Within DFT-r2SCAN, antimony on the niobium site (Sb(Nb)) in C15 NbCo2 (1 in 8) is found to have a lattice constant a of 6.687 Å, a mean distance from the doped site to its 16 nearest neighbours of 2.836 Å and a change in volume per atom of 0.589 %.
Within DFT-r2SCAN, 4H-silver iodide is found to have a hole mass (harmonic mean over directions) of 0.834 m_e.
Within DFT-HSE06, the (010) surface of Sr5CaO6 [C2/m] (5.4 Å film) is found to have an ionization potential of 3.42 eV.
Within DFT-r2SCAN, NaFeO6I (11-20) [No. 149] (7.5 Å film) is found to have an ionization potential of 7.17 eV.